We ran HSE06 on orthorhombic intermetallic NbCo2Ni2Ag [Imm2] (remark: doubtful: it includes the strain energy of another functional's geometry) and found that its energy of mixing from NbCo4Ag and NbNi4Ag in the F-43m structure is -5.017 meV/atom.